First-principles data

With RPBE//rev-vdW-DF2, we obtain for the reaction O2* → 2 O* on Rh(211) precovered with 1.7 (EtCp) per nm² (1.78 nm² cell) (remark: any barrier to entering the layer is left out) an apparent activation barrier, referenced to the gas-phase reactant of -1.57 eV. Calculations on the dissociation of adsorbed HCHO into adsorbed CH2 and O on Mo(110) with 1.7 preadsorbed ethylbenzene molecules per nm² (1.75 nm² cell, PhEt: ethylbenzene) with r2SCAN+rVV10//rev-vdW-DF2 (remark: the same calculation in rev-vdW-DF2 missed its lab check on clean surfaces' barriers; the search may have missed a lower arrangement of the layer; any barrier to entering the layer is left out) yield an apparent activation barrier, referenced to the gas-phase reactant of -2.19 eV.